Crystal & Case & Theory & Remark & Result \\
\hline
AlN(0001) with NH$_{2}$ (θ = 3/4) and NH$_{3}$ (θ = 1/4) coadsorbed on separate top-layer Al atoms & Si atom (in Cl3Si; bonded to 3 Cl, and to N of the surface) of reacted SiCl4 (split into Cl3H2NSi (with NH2 from the slab, with no bond to the surface) and Cl (on Al)), areal coverage of 1.00 per square nanometer & r2SCAN+rVV10 & the slab has an unscreened polarization field; other products may be lower & minimum Si–Cl bond length 2.03 angstrom; Si-Cl bond length (max) 2.06 angstrom; silicon–nitrogen bond distance to the surface 1.67 angstrom; z coordinate relative to the highest non-hydrogen atom of the slab without adsorbate 3.8 angstrom \\
bare (111)-oriented iridium surface & Si atom (in Cl2Si; bonded to 2 Cl, and to 3 Ir of the surface) of reacted SiH2Cl2 (split into Cl2Si (on Ir) and 2 × H (on Ir)), areal coverage of 0.98 per square nanometer & r2SCAN+rVV10 & other products may be lower & minimum Si–Cl bond length 2.04 angstrom; Si-Cl bond length (max) 2.14 angstrom; minimum adsorbate–substrate bond length d(Si–Ir) 2.29 angstrom; max. Si-Ir bond length (adsorbate-substrate) 2.91 angstrom; z coordinate relative to the highest non-hydrogen atom of the slab without adsorbate 1.9 angstrom \\
bare (100)-oriented silicon surface with asymmetric dimers in a primitive (2×2) pattern & Si atom (bonded to 3 Cl and Si, and to Si of the surface) of intact adsorbed Si2Cl6, areal coverage of 0.85 per square nanometer & r2SCAN+rVV10 & at best metastable, as a reacted form is lower & minimum Si–Cl bond length 2.08 angstrom; Si-Cl bond length (max) 2.26 angstrom; Si–Si bond length 2.47 angstrom; bond length from adsorbate Si to surface Si 2.35 angstrom; z coordinate relative to the highest non-hydrogen atom of the slab without adsorbate 1.9 angstrom \\
bare (0001)-oriented cobalt surface & Si atom (in Cl2Si; bonded to 2 Cl, and to 3 Co of the surface) of reacted Si2Cl6 (split into Cl3Si2 (on Co) and 3 × Cl (on Co)), areal coverage of 1.19 per square nanometer & r2SCAN+rVV10 & other products may be lower & minimum Si–Cl bond length 2.06 angstrom; Si-Cl bond length (max) 2.14 angstrom; minimum adsorbate–substrate bond length d(Si–Co) 2.21 angstrom; max. Si-Co bond length (adsorbate-substrate) 2.70 angstrom; z coordinate relative to the highest non-hydrogen atom of the slab without adsorbate 2.0 angstrom \\
hydroxylated α-Al2O3(0001), with 15.3 bridging OH per nm² & Si atom (bonded to 3 Cl and Si) of intact adsorbed Si2Cl6, coverage 0.73 per nm² & r2SCAN+rVV10 & partly dissociated, with a bond stretched by over 18%; a bond of the surface opens & minimum Si–Cl bond length 2.03 angstrom; Si-Cl bond length (max) 2.07 angstrom; Si–Si bond length 2.36 angstrom; z coordinate relative to the highest non-hydrogen atom of the slab without adsorbate 3.4 angstrom \\